Computed values

- InSbS4 (space group P2/m): r²SCAN+rVV10 cell volume per atom 23 Å^3/atom
- LiGe3SbTe5 (space group R3m): HSE06+D3 cell volume per atom 26 Å^3/atom
- Cu2SnSeS2 (space group Cc): HSEsol cell volume per atom 21 Å^3/atom
- Sr4HfTi3O12 (space group Cmmm): r²SCAN+rVV10 cell volume per atom 12 Å^3/atom